Task: estimate the TASK result for Al3As3BSb (space group #156).
Answer: N(E) within ~0.2 eV of EF 0.045 states/eV per atom